- non-crystalline Al2O3 layer over a non-crystalline InGaZn4O7 underlayer, Al atom (bonded to 4 O at 1.79 to 2.08 Å and 1 H at 1.79 Å; bonded to the added H; 0.3 Å into the amorphous InGaZn4O7 from the interface) at an O vacancy with added 2 H (charge +2; 1.2 Å into the amorphous Al2O3 from the interface) in a stack: PBEsol ΔSCF on HSE06 geometries (remark: atoms' shifts narrowly missed their lab check; one small model of the interface; includes a wider rearrangement of the stack; the frozen core made Al's shifts 12% off in test molecules; includes this model's interface dipole) Al 2p binding energy shift relative to the average inside the defect-free amorphous Al2O3 0.72 eV, Al 2p ΔBE (initial-state part, ref. mean BE inside a-Al2O3 without the defect) 1.20 eV, Al 2p final-state shift, referenced to the mean peak position in the interior of the pristine amorphous Al2O3 -0.48 eV
- gaseous AlMe2(py), name: dimethyl(pyridine)aluminium: ωB97M-V//ωB97X-D3(BJ) (remark: not checked against measurements) adiabatic ionization energy 4.90 eV